With harmonic transition-state theory on r2SCAN+rVV10//rev-vdW-DF2, we obtain for the surface step MoCl<sub>5</sub>* + H* ⟶ MoCl<sub>4</sub>* + HCl* on tetragonal MoSi<sub>2</sub>(112) terminated by Si (remark: the same calculation in rev-vdW-DF2 missed its lab check on barriers; only an estimate, as no saddle converged) a log₁₀(k<sub>1</sub>/s⁻¹), forward step, per site with θ = 1 for each adsorbed reactant, T = 200 °C of -7.6, a log₁₀(k<sub>1</sub>/s⁻¹), forward step, per site with θ = 1 for each adsorbed reactant, T = 300 °C of -3.8, a log₁₀(k<sub>1</sub>/s⁻¹), forward step, per site with θ = 1 for each adsorbed reactant, T = 400 °C of -1.2 and a log10 of the reverse reaction rate per site in s⁻¹ at unit coverages and 300 °C of 5.2.